- amorphous Bi68Ti25Nb7 oxide: r2SCAN+rVV10 (remark: a learned potential made the glass) mass per unit volume 7.381 g/cm³, Young modulus 56.8 GPa, average cation coordination 5.48, average distance between bonded atoms 2.191 Å, formation energy relative to the pure elements -2.02 eV/atom
- amorphous Si0.44B0.36Y0.2O1.251N0.313: r2SCAN (remark: a learned potential made the glass) low-frequency dielectric constant 6.99
- amorphous Co72B12Fe8Nb8: r2SCAN (remark: a learned potential made the glass) mass per unit volume 8.477 g/cm³, average number of nearest neighbors per atom 12.3, average distance between bonded atoms 2.495 Å, formation energy relative to the pure elements 0.0413 eV/atom
- amorphous B48H46N6 (1.757 g/cc): r2SCAN+rVV10 (remark: a learned potential made the glass) Young modulus 121 GPa, average number of nearest neighbors per atom 5.83, average distance between bonded atoms 1.753 Å, formation energy relative to the pure elements -0.111 eV/atom, pressure P 11 GPa
- amorphous Ta37La36Hf27 oxide: r2SCAN+rVV10 (remark: a learned potential made the glass) mass per unit volume 7.736 g/cm³, Young modulus 100 GPa, average cation coordination 6.47, average distance between bonded atoms 2.228 Å, formation energy relative to the pure elements -3.52 eV/atom
- amorphous 82.4SiO2–8.8Al2O3–8.8B2O3 (mol%): r2SCAN+rVV10 (remark: a learned potential made the glass) mass per unit volume 2.197 g/cm³, Young modulus 60.4 GPa, average cation coordination 3.86, average distance between bonded atoms 1.609 Å, formation energy relative to the pure elements -2.91 eV/atom
- amorphous Al0.5Si0.28Y0.22O0.998N0.428: r2SCAN (remark: a learned potential made the glass) low-frequency dielectric constant 10.6
- amorphous 79.5ZnO–12In2O3–8.4Ga2O3 (mol%): r2SCAN (remark: a learned potential made the glass) low-frequency dielectric constant 13.0